When MoPt4 (No. 87) is calculated with r2SCAN, the a-axis lattice constant is 6.242 Å, the unit cell dimension c is 3.909 Å, the density is 19.10 g/cm^3, the average nearest-neighbor distance is 2.746 Å, the min. Mo–1NN distance is 2.760 Å and the d_max from Mo to its first coordination shell is 2.792 Å. We ran PET-OMat-S (machine-learned potential) on Ag7Ga2 (No. 164) and found that its Voigt–Reuss–Hill shear modulus is 13.18 GPa, its VRH-averaged elastic modulus E is 37.49 GPa, its single-crystal elastic constant C11 is 117.5 GPa, its single-crystal elastic constant C12 is 71.26 GPa, its single-crystal elastic constant C13 is 51.41 GPa and its single-crystal elastic constant C33 is 134.4 GPa. We ran HSE06 on ReTe2Cl12 (No. 2) (+1.2% [001] uniaxial strain) and found that its maximum atom-resolved spin moment is 2.551 Bohr magnetons. We ran DD-r²SCANH on NbF5 (No. 85) (at 1.5 gigapascals) and found that its theoretical Eg is 9.9 eV. We ran PBEsol on Ti2ZrRuN4 (No. 187) (at 6 gigapascals) and found that its V/N is 10 Å^3/atom. We ran PBEsol on MnFe3Pt3Ni (No. 25) and found that its D(E) averaged from about 0.2 eV below to about 0.2 eV above EF is 0.803 states/eV per atom, its spin polarization around the Fermi energy is -24.24 % and its maximum atom-resolved spin moment is 3.323 Bohr magnetons. When Ba2LaBiO6 (No. 148) is calculated with PBEsol, the electron effective mass m* is 0.52 m0. When Mg4Ta2O9 (P3c1) is calculated with MACE-MPA-0 (machine-learned potential), the Voigt–Reuss–Hill shear modulus is 81.05 GPa, the VRH-averaged elastic modulus E is 206.7 GPa, the E − E(P-3c1 order, 50% unlike pairs) is 24.25 meV per atom, the Poisson's ratio (Hill) is 0.275, the polycrystalline P-wave velocity is 6.620 km/s and the transverse acoustic velocity vT in polycrystalline form is 3.687 km/s. We ran PET-OMat-S (machine-learned potential) on rhombohedral LaAlO3 (No. 167) ((10-10) in-plane biaxial strain of +2%, no out-of-plane cell relaxation) and found that its strain energy Es is 10.33 meV per atom and its average in-plane normal stress (+ tensile, − compressive) is 7.611 GPa. When HfTiGe2O8 (I-4) (-1.6% biaxial strain in the (001) plane) is calculated with r2SCAN, the V/N is 10 Å^3/atom. When SrBi2O4 (No. 12) (at 1 gigapascals) is calculated with PET-OMAD-S+D3(BJ) (machine-learned potential), the V/N is 16 Å^3/atom. We ran AM05 on Au3Mg (No. 139) (-1% [001] uniaxial strain) and found that its theoretical Eg is 0.0 eV. When ordered Cs1.5Na1.5Sb (No. 156) is calculated with HSE06, the density is 3.330 g/cm^3, the average nearest-neighbor distance is 3.434 Å, the a-axis lattice constant is 5.582 Å, the unit cell dimension c is 13.14 Å and the average first-shell bond length around the Sb site is 3.520 Å. We ran PBEsol on Mg2CdAuZn4 (No. 6) (remark: doubtful: it relaxed to a cell whose proportions differ from the given one's by over 8%) and found that its V/N is 18 Å^3/atom. We ran PBEsol on FePd3B4 (No. 25) (++− spin pattern) and found that its maximum atom-resolved spin moment is 1.280 Bohr magnetons, its D(E) averaged from about 0.4 eV below to about 0.4 eV above EF is 0.390 states/eV per atom and its spin polarization around the Fermi energy is -7.79 %. We ran rev-vdW-DF2 on SnS (No. 44) and found that its D(E) averaged from about 0.2 eV below to about 0.2 eV above EF is 0.040 states/eV per atom. We ran HSE03 on Ti2Te (P63/mmc) and found that its V/N is 20 Å^3/atom. When RbK4CuAs2 (No. 166) is calculated with HSE06, the formation energy per atom is -0.4 eV atom⁻¹. We ran r2SCAN on Ag12In3Bi (Im-3m) (-2.4% uniaxial strain along [001]) and found that its strain energy Es is 0.589 meV per atom and its axial stress under uniaxial loading (tensile positive) is -0.203 GPa. We ran HSE06 on Ga4Al3As3Sb4 (No. 160) and found that its theoretical Eg is 0.2 eV. We ran PBEsol on BaPbSnBiO6 (No. 216) and found that its V/N is 15 Å^3/atom. When Ba2Sr4TiO8 (No. 139) is calculated with LAK, the strong-absorption edge at α = 10 × 10⁴ cm⁻¹ is 3.691 eV, the R at 589 nm is 11.82 %, the 589 nm refractive index is 2.048, the Im(ñ) at 589 nm is 0.000, the 193 nm refractive index is 1.898 and the Im(ñ) at 193 nm is 0.580. We ran HSE06 on Pt2Sn (No. 194) and found that its V/N is 17 Å^3/atom. We ran HSE12 on Tl2CuMnCl6 (No. 12) (FM configuration) and found that its theoretical Eg is 0.5 eV. When Ta4IrCu3 (No. 47) (+0.75% [010] uniaxial strain) is calculated with r2SCAN, the a-axis lattice constant is 3.837 Å, the lattice constant b is 3.995 Å, the unit cell dimension c is 7.855 Å, the density is 15.26 g/cm^3, the average nearest-neighbor distance is 2.741 Å and the min. Ir–1NN distance is 2.761 Å. When LaV2Si2C (No. 123) (same cell size and shape as LaW2Si2C) is calculated with r2SCAN, the average nearest-neighbor distance is 2.362 Å and the ⟨dNN⟩ (V site, 2-fold coordination) is 2.116 Å. When Lu4ZrAg5 (No. 123) is calculated with LDA, the D(E) averaged from about 0.2 eV below to about 0.2 eV above EF is 0.782 states/eV per atom. We ran r2SCAN on KMg4As3 (R-3m) and found that its formation energy per atom is -0.8 eV atom⁻¹. We ran rev-vdW-DF2 on YFeI (No. 164) (same cell size and shape as YGaI) and found that its D(E) averaged from about 0.2 eV below to about 0.2 eV above EF is 0.418 states/eV per atom, its spin polarization around the Fermi energy is -64.42 % and its maximum atom-resolved spin moment is 1.427 Bohr magnetons. We ran PBEsol on LaPtCuIn2 (P4/nmm) and found that its V/N is 22 Å^3/atom. We ran MACE-MPA-0 (machine-learned potential) on Ta3PtS4Te4 (R3m) and found that its lowest ω_opt(Γ) (< 0 if imaginary) is 41.86 cm-1. We ran r2SCAN on ordered Ga0.5Al0.5N (No. 8) and found that its a-axis lattice constant is 11.55 Å, its lattice constant b is 3.146 Å, its unit cell dimension c is 7.457 Å, its density is 4.747 g/cm^3, its average nearest-neighbor distance is 1.902 Å and its conventional-cell β is 105.0 degrees.